Computed values

crystal	case	method	isotropic hyperfine parameter a for ¹⁷O [MHz]	b(¹⁷O) in A∥ = a + 2b [MHz]	electric quadrupole interaction constant eQV_zz/h of O-17 [MHz]	net unpaired spin inside the atomic Voronoi polyhedron [electrons]
low quartz (SiO₂)	Zn_Si defect, charge -1, spin 1/2, about C2 symmetry, nucleus: O with 2 Si at 1.61 to 1.62 Å, 2.69 Å from the atom with the most spin, mean of 2 alike	DD-PBE0 on HSE06 geometries	-0.18	-1.03	-5.49	0.004